First-principles data

crystal, space group, case, functional, calculated energy gap [eV], expt.
trigonal selenium, -, -, HSE06, 1.10, "band gap 1.74 eV (hexagonal, 300 K)"
ordered Sn0.25Si0.75O2, Cmmm, +1.12% shear strain between [010] and [001], GLLB-SC, 6.15, -